{"formula": "alpha-quartz SiO2", "sg": "P3221", "case": "vacancy of O next to a vacancy of O, charge -1, spin 1/2, about C2 symmetry, nucleus: O with 2 Si at 1.59 to 1.68 Å, 1.68 Å from the atom with the most spin, mean of 2 alike", "xc": "HSE06", "isotropic ¹⁷O hyperfine coupling a [MHz]": 4.86, "axial ¹⁷O hyperfine coupling b (A∥ = a + 2b) [MHz]": -1.05, "quadrupole coupling eQVzz/h of ¹⁷O [MHz]": -5.64, "field-gradient asymmetry η": 0.14, "net spin on the atom (in its Voronoi cell) [electrons]": 0.021, "net p spin on the atom (in its PAW sphere) [electrons]": 0.002}
{"formula": "polar orthorhombic hafnium dioxide", "sg": "Pca2_1", "case": "silicon atom occupying a hafnium lattice site, charge -1, spin 1/2, about C1 symmetry, nucleus: O with 1 Si at 1.68 Å and 2 Hf at 2.17 to 2.22 Å, 1.68 Å from the atom with the most spin", "xc": "DD-PBE0 on HSE06 geometries", "remark": "the electron may be partly the host's own", "isotropic ¹⁷O hyperfine coupling a [MHz]": -68.0, "axial ¹⁷O hyperfine coupling b (A∥ = a + 2b) [MHz]": -10.7, "net spin on the atom (in its Voronoi cell) [electrons]": 0.066}